PBE0-1/3 run on Al7P2As3Sb2 (R3m), +3% biaxial strain in the (10-10) plane, other dimensions held finished: calculated lowest direct band-gap energy E_dir = 2.039 eV
HSE06+D3 run on orthorhombic Cl₃F (Cmc2₁), external pressure of 2 GPa finished: mean atomic volume = 22.5 Å3/atom
HSE06 run on orthorhombic Zr₂NiAl (Pmm2) finished: K_0 = 112 GPa
PET-OMAD-S (machine-learned potential) run on cubic Pd₂AlSn₃ (Pn3̄m) finished: mean atomic volume = 20.8 Å3/atom
r2SCAN run on Ba4P2S (Cmce) finished: CBM effective mass = 0.27 mₑ
r2SCAN run on monoclinic ordered Ga₀.₆Al₀.₄As₀.₈Sb₀.₂ (Cm) finished: harmonic mean of the directional hole effective masses = 0.178 mₑ
OFR2 run on Tl4AsBi3 (P-43m) finished: DOS within ~0.2 eV of E_F = 0.219 states/eV per atom
PBEsol run on orthorhombic ordered AlP₀.₂₅Sb₀.₇₅ (Amm2) (remark: without LO-TO splitting) finished: ω_max(Γ) = 370 cm-1
PBEsol run on monoclinic ordered Sr₂Cd₀.₅Hg₀.₅As₂ (Cm), +1% (001) biaxial strain, out-of-plane dimension fixed finished: min. optical phonon freq. at Γ (imag. as negative) = 48.84 cm-1
PBEsol run on tetragonal Ca₂RuNiGe₂ (P4̄m2) finished: c33 = 66.59 GPa, c44 = 39.77 GPa, Drude plasma energy ħω_p averaged over directions = 3.441 eV, in-plane Drude plasma frequency = 3.390 eV, Drude plasma energy ħω_p along the c axis = 3.540 eV, directionally averaged resistivity–mean free path product = 16.50 10⁻¹⁶ Ω m²
r2SCAN run on trigonal Co₂Ni (P3̄m1) finished: mean atomic volume = 10.6 Å3/atom
BLYP run on hexagonal BaPd₂Al₃ (P6/mmm) (remark: doubtful: it relaxed to a cell whose proportions differ from the given one's by over 8%) finished: ΔH_f = -0.68 eV atom⁻¹
LDA run on rhombohedral Cs₄ZnAs₂ (R3̄m) finished: c33 = 35.95 GPa, c44 = 4.25 GPa, ν (Hill average) = 0.331, longitudinal acoustic velocity (polycrystalline average) = 2.434 km/s, S-wave velocity of the polycrystalline material = 1.224 km/s, elastic-constant Debye temperature T_D = 118.3 K
PBEsol run on LiMnBr4 (I-4) finished: density = 3.573 g cm⁻³, average distance from each atom to its closest neighbor = 2.382 angstrom, a-axis lattice constant = 6.682 angstrom, unit-cell parameter c = 7.942 angstrom, mean Mn-site bond distance (CN = 4) = 2.347 angstrom
HSE06 run on tetragonal ordered Hg₀.₈Zn₀.₂S (I4̄m2) finished: calculated lowest direct band-gap energy E_dir = 0.754 eV
r2SCAN run on monoclinic Y₆N₃S₂O (C2/m) finished: density = 5.459 g cm⁻³, average distance from each atom to its closest neighbor = 2.467 angstrom, a-axis lattice constant = 6.200 angstrom, cell length b = 10.72 angstrom, unit-cell parameter c = 6.340 angstrom, conventional unit cell angle β = 108.9 °
PBEsol run on KRb2InCl6 (R-3), on the lattice of Cs2KInCl6 finished: calculated lowest direct band-gap energy E_dir = 3.754 eV
LDA run on SrBa3S4 (R-3m), on the lattice of SrPb3S4 finished: calculated energy band gap = 1.56 eV
SevenNet-0 (machine-learned potential) run on tetragonal BaGaGeF (P4/nmm) finished: min. optical phonon freq. at Γ (imag. as negative) = 38.89 cm-1
LDA run on orthorhombic BaNiSnSb (Cmcm) (remark: doubtful: it includes the strain energy of another functional's geometry) finished: ΔH_f = -0.63 eV atom⁻¹
rev-vdW-DF2 run on 2H-MoTe2 (P63/mmc), +1% uniaxial strain along [11-20] finished: E_strain = 0.833 meV atom⁻¹, uniaxial normal stress (compression negative) = 1.082 GPa
vdW-DF2 run on Ti3Se (R-3c) finished: DOS within ~0.2 eV of E_F = 1.643 states/eV per atom
revTPSS run on tetragonal Ba₂BeN₂ (I4/mmm) finished: mean atomic volume = 20.4 Å3/atom
r2SCAN run on tetragonal NbPdSi (I4mm) finished: density = 8.421 g cm⁻³, average distance from each atom to its closest neighbor = 2.559 angstrom, a-axis lattice constant = 2.935 angstrom, unit-cell parameter c = 10.41 angstrom, mean Si-site bond distance (CN = 12) = 2.713 angstrom
SevenNet-0+D3(BJ) (machine-learned potential) run on trigonal ordered SnS₁.₅Te₀.₅ (P3̄m1), biaxially strained by +1% in the (0001) plane finished: E_strain = 1.446 meV atom⁻¹, mean in-plane stress (negative in compression) = 0.962 GPa
PBEsol run on tetragonal TaRh₂Ru (P4/mmm) finished: ΔH_f = -0.48 eV atom⁻¹
PET-MAD-S 1.6 (machine-learned potential) run on rhombohedral Na₄BaAs₂ (R3̄m) finished: mean atomic volume = 27.0 Å3/atom
rev-vdW-DF2 run on monoclinic Pt₃TeS₅ (Cm), +3% [010] uniaxial strain finished: DOS within ~0.2 eV of E_F = 0.143 states/eV per atom
r2SCAN+SOC run on tetragonal ordered Mg₀.₅Zn₀.₅Zr (P4mm) finished: mean atomic volume = 20.5 Å3/atom
optB88-vdW run on orthorhombic Rb₂NaAgTiSe₄ (C222) finished: ΔH_f = -1.13 eV atom⁻¹
HSE12 run on orthorhombic ordered Mg₀.₅Zn₀.₅S₀.₅Se₀.₅ (Pmm2), biaxially strained by +2% in the (001) plane finished: calculated energy band gap = 3.46 eV
r2SCAN run on hexagonal CrSe (P6₃/mmc) (remark: not the ground state; without LO-TO splitting) finished: ω_max(Γ) = 247 cm-1